{"compound": "a-InGaZnO4 cooled at a rate of 270 × 10¹² K/s", "system": "metal atom (of those within 4 Å) whose 1s level changes most at interstitial H (charge +1)", "method": "HSE06 ΔSCF on r2SCAN geometries", "remark": "not checked against measurements; a learned potential made the glass; without the cell's charged background, about 0.2 eV higher per unit of positive charge; some sites include a lasting rearrangement of the glass", "lower end of the range of In 3d binding-energy shifts ΔE_b at 8 In sites (zero at the In mean of the film without defects) [eV]": -0.07, "In 3d core-level shift (CLS) from the mean In 3d BE of the defect-free film, maximum across the 8 sites that are In [eV]": 0.81, "average In 3d binding energy shift of the 3 In atoms coordinated by 5 O, with respect to the In average in the defect-free film [eV]": 0.44, "average In 3d binding energy shift of the 4 In atoms coordinated by 6 O, with respect to the In average in the defect-free film [eV]": 0.08, "average Zn 2p binding energy shift for 12 sites occupied by Zn, with respect to the Zn average in the defect-free film [eV]": 0.45, "lower end of the range of Zn 2p binding-energy shifts ΔE_b at 12 Zn sites (zero at the Zn mean of the film without defects) [eV]": -0.05}